compound, symmetry, case, theory, remark, density of states within about 0.4 eV of the Fermi level [states/eV per atom]
Ru3Rh2Al5, "C2/m, monoclinic", "Sn_Al center (next to 4 Rh and 4 Ru), Sn doping level: 10%", PBEsol, doubtful, 0.368
AgGaO2, "P3m1, trigonal", -, r²SCAN, doubtful, 0.120
Ni5AgIn6, "Pmmm, orthorhombic", "Cd_In center (next to 2 Ag and 4 Ni), Cd doping level: 16.7%", PBEsol, -, 0.582
Ti2HfCN2, "P-3m1, trigonal", "W_Ti center, 1 in every 8 substituted", LDA, -, 0.315
MnP-type NiSi, Pnma, "Ga substituting for Si, under -0.5% of biaxial strain in the (001) plane, 25% Ga", LDA, -, 0.265
HfZr2Ti2N5, "Cm, monoclinic", "neutral Ti_Zr center (site 2 of 2), 30-atom simulation cell", PBE, -, 0.393
fluorite-type CoSi2, "Fm-3m, cubic", "neutral V_Co center, 24-atom simulation cell", PBEsol, -, 0.340
Cu3Al5, "Pmm2, orthorhombic", -, PBEsol+D3(BJ), -, 0.321